ZrHfO4 [Pc], tungsten–vacancy defect pair (W_Hf–V_O), polar orthorhombic phase, Hf and Zr in alternate (001) planes, charge -1, spin 1/2, on the O site with 1 Hf and 2 Zr at a mean 2.11 Å, about C1 symmetry, nucleus: Hf with 7 O at 2.04 to 2.25 Å, 3.43 Å from the atom with the most spin
functional: DD-PBE0 on HSE06 geometries
remark: hardly checked against measurements for such a metal; this charge is never the stable one; the ground state is unsure; the isotropic part lacks core polarization
¹⁷⁷Hf Fermi contact hyperfine interaction: 17.5 MHz
¹⁷⁷Hf dipolar HFC A_dip (A∥ = A_iso + 2A_dip): 0.41 MHz